Task: estimate the r²SCAN with HSE06 band edges result for a H(i) center in LaCOB (Cm, monoclinic).
Answer: transition level above valence band (+1/-1) 3.46 eV and transition level below conduction band (+1/-1) 2.60 eV

Q: What does r²SCAN+rVV10 give for CdInSbTe(11-20) surface (R3m, rhombohedral) (terminated by CdInSbTe over CdInSbTe)?
A: The outer atoms move out from slab middle (Te) is 0.17 Å, the outer atoms move out from slab middle (In) is -0.59 Å, the outer atoms move out from slab middle (Sb) is 0.35 Å and the outer atoms move out from slab middle (Cd) is -0.56 Å.

Q: What does r²SCAN+U give for Sr2Mn2O5(010) surface (Pbam, orthorhombic) (terminated by a half layer of O over O and Mn)?
A: The outer atoms move out from slab middle (O) is -0.25 Å.

Q: What does r²SCAN+rVV10 give for C16H20CoN14S2(111) surface (P-1, triclinic) (terminated by S (out of HNS) over CH, HN (out of HNS) and CH2)?
A: The filled surface states above valence top is 0.18 eV and the tensile surface stress averaged over directions is 0.0 N/m.

Q: What does hybrid DFT (HSE06) give for a Ca(In) center in bixbyite indium sesquioxide (Ia-3, cubic)?
A: The net spin moment (charge 0) is 1 μB and the net spin moment (charge -1) is 0 μB.

Task: estimate the DFT (r2SCAN) result for CaPd3O4(111) surface (Pm-3n, cubic) (terminated by Ca over Pd3O4).
Answer: work function 3.5 eV

Q: What does DFT (r2SCAN) give for the (015) surface of Fe3Ni2 (Immm) (ending in Fe3Ni2 over Fe3Ni2)?
A: The outer atoms move out from slab middle (Ni) is -0.14 Å.

Q: What does DFT (r2SCAN) give for a self-trapped electron polaron in Sc4C3 (I-43d, cubic) (remark: no self-trapped carrier was found)?
A: The trapping energy is 0.00 eV.

Q: What does r²SCAN with HSE06 band edges give for a Zr(Y) center in RbYO2 (R-3m, rhombohedral) (remark: further charges may be stable)?
A: The emission width at 300 K (hole capture at charge 0) is 0.62 eV.

Q: What does r²SCAN with HSE06 band edges give for N on Se's site in Cu2HgSiSe4 (Pmn21) (site 2a at 0 0.29 0.84, in the growth that favours it most)?
A: The formation energy with Fermi level in mid gap is 2.82 eV.

Q: What does r²SCAN with HSE06 band edges give for an O(N) center in ordered Ga0.5Al0.5N (I-42d, tetragonal) (under the most favorable growth conditions for the defect) (remark: further charges may be stable)?
A: The formation energy with Fermi level in mid gap is 0.27 eV.

Task: estimate the r²SCAN+rVV10 with HSE06 band edges result for a Ta(Ti) center in Ba3TiS5 (I4/mcm, tetragonal) (under the most favorable growth conditions for the defect) (remark: further charges may be stable).
Answer: formation energy with Fermi level at valence band top (charge +1) -1.11 eV